DFT results

Al7BN8 (Cm, #8), platinum on the boron site (Pt_B), an ordered alloy; HSE06; zero phonon line (electron capture at charge 0): 2.83 eV; relaxation energy (electron capture at charge 0): 0.69 eV; mean phonon energy (electron capture at charge 0): 79 meV; lower bound on the Huang Rhys factor (electron capture at charge 0): 8.6; classical barrier to nonradiative capture (electron capture at charge 0): 1.67 eV; emission peak if radiative (electron capture at charge 0): 2.14 eV
MgZnSe2 (P-4m2), Mo on Zn's site, an ordered alloy; r2SCAN+rVV10 with HSE06 band edges; zero phonon line (hole capture at charge 0): 1.75 eV; relaxation energy (hole capture at charge 0): 0.45 eV; mean phonon energy (hole capture at charge 0): 25 meV; lower bound on the Huang Rhys factor (hole capture at charge 0): 18.1; classical barrier to nonradiative capture (hole capture at charge 0): 0.95 eV; emission width at 300 K (hole capture at charge 0): 0.37 eV
ordered In0.5Al0.5P (P-4m2, #115), potassium on the aluminum site (K_Al); HSE06; zero phonon line (electron capture at charge -1): 1.18 eV; relaxation energy (electron capture at charge -1): 0.26 eV; mean phonon energy (electron capture at charge -1): 33 meV; lower bound on the Huang Rhys factor (electron capture at charge -1): 7.9; classical barrier to nonradiative capture (electron capture at charge -1): 0.81 eV; emission peak if radiative (electron capture at charge -1): 0.92 eV
cubic Sc2O3, titanium interstitial (Ti_i); HSE06 (remark: a lower state may be missing; this method missed its lab check on levels); zero phonon line (hole capture at charge +2): 3.13 eV; relaxation energy (hole capture at charge +2): 1.09 eV; emission peak if radiative (hole capture at charge +2): 2.04 eV; emission width at 300 K (hole capture at charge +2): 0.69 eV
cubic CaF2, potassium on the calcium site (K_Ca); r2SCAN with HSE06 band edges + a polaron self-interaction correction (remark: this method missed its lab check on levels); zero phonon line (electron capture at charge 0): 7.00 eV; relaxation energy (electron capture at charge 0): 2.79 eV; mean phonon energy (electron capture at charge 0): 54 meV; lower bound on the Huang Rhys factor (electron capture at charge 0): 52.0; classical barrier to nonradiative capture (electron capture at charge 0): 1.59 eV; emission width at 300 K (electron capture at charge 0): 1.03 eV
rhombohedral perovskite LaAlO3, iron on the aluminum site (Fe_Al); HSE06 (remark: may be too deep; this method missed its lab check on levels); zero phonon line (hole capture at charge -1): 3.68 eV; relaxation energy (hole capture at charge -1): 1.00 eV; mean phonon energy (hole capture at charge -1): 77 meV; lower bound on the Huang Rhys factor (hole capture at charge -1): 12.9; classical barrier to nonradiative capture (hole capture at charge -1): 1.81 eV; emission peak if radiative (hole capture at charge -1): 2.68 eV
ordered AlSb0.125As0.875 (F-43m, #216), palladium on the aluminum site (Pd_Al), an ordered alloy, on the 16e site with 3 As + 1 Sb neighbours at a mean 2.49 Å; HSE06 (remark: a lower state may be missing); zero phonon line (hole capture at charge -1): 0.91 eV; relaxation energy (hole capture at charge -1): 0.20 eV; mean phonon energy (hole capture at charge -1): 27 meV; lower bound on the Huang Rhys factor (hole capture at charge -1): 7.5; classical barrier to nonradiative capture (hole capture at charge -1): 0.61 eV; emission peak if radiative (hole capture at charge -1): 0.70 eV
Ga3AlP4 (P-43m), Pt on Ga's site, an ordered alloy; DD-RSH-CAM; zero phonon line (electron capture at charge 0): 1.19 eV; relaxation energy (electron capture at charge 0): 0.22 eV; mean phonon energy (electron capture at charge 0): 29 meV; lower bound on the Huang Rhys factor (electron capture at charge 0): 7.7; classical barrier to nonradiative capture (electron capture at charge 0): 1.06 eV; emission peak if radiative (electron capture at charge 0): 0.97 eV
ordered Hf0.5Zr0.5O2 (P-1, #2), iron on the zirconium site (Fe_Zr), an ordered alloy; r2SCAN with HSE06 band edges (remark: this method missed its lab check on levels); zero phonon line (hole capture at charge -2): 3.71 eV; relaxation energy (hole capture at charge -2): 0.76 eV; mean phonon energy (hole capture at charge -2): 68 meV; lower bound on the Huang Rhys factor (hole capture at charge -2): 11.1; classical barrier to nonradiative capture (hole capture at charge -2): 2.86 eV; emission width at 300 K (hole capture at charge -2): 0.58 eV
Si2CN4 (Aea2), Sc on C's site; HSE06 (remark: not checked against measurements); zero phonon line (electron capture at charge 0): 3.11 eV; relaxation energy (electron capture at charge 0): 1.15 eV; emission peak if radiative (electron capture at charge 0): 1.95 eV; emission width at 300 K (electron capture at charge 0): 0.73 eV
ordered Ga0.25Al0.75P (P-43m, #215), sodium on the aluminum site (Na_Al), an ordered alloy; DD-RSH-CAM; zero phonon line (electron capture at charge -1): 1.26 eV; relaxation energy (electron capture at charge -1): 0.32 eV; mean phonon energy (electron capture at charge -1): 35 meV; lower bound on the Huang Rhys factor (electron capture at charge -1): 9.3; classical barrier to nonradiative capture (electron capture at charge -1): 0.68 eV; emission peak if radiative (electron capture at charge -1): 0.94 eV
wurtzite CdS, palladium on the cadmium site (Pd_Cd); HSE06; zero phonon line (hole capture at charge -1): 1.51 eV; relaxation energy (hole capture at charge -1): 0.45 eV; mean phonon energy (hole capture at charge -1): 22 meV; classical barrier to nonradiative capture (hole capture at charge -1): 0.62 eV; emission peak if radiative (hole capture at charge -1): 1.06 eV; emission width at 300 K (hole capture at charge -1): 0.37 eV